Computed values

Cu4In3AlSe8 (P1, no. 1), Sn-for-In substitution (Sn_In) (site 3 of 3), 1 out of 6 by r²SCAN+D3(BJ)+SOC (remark: doubtful: it includes the strain energy of another functional's geometry) → substitution energy 1.41 eV
Ag4Zn (C2/m, no. 12), Cu-for-Ag substitution (Cu_Ag) (next to 8 Ag and 4 Zn), 1 out of 28 by PBEsol → substitution energy 0.23 eV
C40 WSi2, Te-for-W substitution (Te_W), 1 out of 9 by optPBE-vdW → substitution energy 6.10 eV
cubic SrTiO3 (Pm-3m, no. 221), Ir-for-Sr substitution (Ir_Sr), 1 out of 8 by MACE-MPA-0 (machine-learned potential) (remark: doubtful: the cell's symmetry or starting geometry may have kept it from a lower structure) → substitution energy 11.02 eV
tetragonal AgInS2, Na-for-In substitution (Na_In), 1 out of 8 by r²SCAN → substitution energy 1.62 eV
MgCuSb (Cmc21, no. 36), Sn-for-Sb substitution (Sn_Sb), 1 out of 8 by PBEsol → substitution energy 0.13 eV
Ba2AuInO4 (P4/mmm, no. 123), Al-for-In substitution (Al_In), 1 out of 4 by PET-OMat-S (machine-learned potential) → substitution energy -3.47 eV
ScZrRuIn (P4mm, no. 99), Hf-for-Sc substitution (Hf_Sc), 1 out of 8 by r²SCAN+D3(BJ)-ATM → substitution energy 0.56 eV
SrAu2Ag2 (I4/mmm, no. 139), Cu-for-Ag substitution (Cu_Ag), 1 out of 10 by HSE06 → substitution energy 0.25 eV
Cs2AgNbS4 (P-1, no. 2), Au-for-Ag substitution (Au_Ag), 1 out of 4 by PBEsol (remark: doubtful: the cell isn't fully relaxed) → substitution energy 0.25 eV
TlTe (C2/c, no. 15), Pb-for-Tl substitution (Pb_Tl), 1 out of 16 by PBEsol → substitution energy -0.18 eV
perovskite Ti3AlC, Ga-for-Al substitution (Ga_Al), 1 out of 8 by r²SCAN → substitution energy -0.19 eV
Pt3B (P6322), C substituting for B, 1 in 6 by WC (remark: doubtful: it includes the strain energy of another functional's geometry) → substitution energy 2.16 eV
MgCd5Se2Te4 (P3m1, no. 156), Sb-for-Te substitution (Sb_Te) (site 3 of 4), 1 out of 12 by optB88-vdW (remark: doubtful: it includes the strain energy of another functional's geometry) → substitution energy 2.06 eV
Ba4In2O (I41/amd, no. 141), Bi-for-In substitution (Bi_In), 1 out of 8 by r²SCAN → substitution energy -0.92 eV
ordered In0.5Al0.5N (Pmm2, no. 25), Cd-for-In substitution (Cd_In) (site 1 of 2), 1 out of 12 by r²SCAN → substitution energy 2.24 eV
In4PAs3 (Pm), Se substituting for P, 1 in 4 by r²SCAN (remark: doubtful) → substitution energy -0.07 eV
ZrP2S6 (P42/m, no. 84), C-for-P substitution (C_P), 1 out of 8 by HSE06 (remark: doubtful: it includes the strain energy of another functional's geometry) → substitution energy 3.20 eV
β-PbO2 (P42/mnm), H substituting for O, 1 in 16 by TM → substitution energy 2.09 eV
baddeleyite-type TaNO, As-for-N substitution (As_N), 1 out of 16 by r²SCAN → substitution energy 6.11 eV
YAlGe (I4/mmm), Cd substituting for Al, 1 in 10 by PBEsol → substitution energy 0.28 eV
AsS2 (P21, no. 4), Si-for-S substitution (Si_S) (site 1 of 8), 1 out of 16 by PET-OMat-S+D3(BJ) (machine-learned potential) → substitution energy 2.05 eV
Fe5GaP (P4/mmm), Co substituting for Fe (12-fold site), 1 in 20 by HSE06 → substitution energy -0.29 eV
AgCuHgGeS4 (I-4), Cl substituting for S, 1 in 16 by HSE06 (remark: doubtful: it includes the strain energy of another functional's geometry) → substitution energy 0.73 eV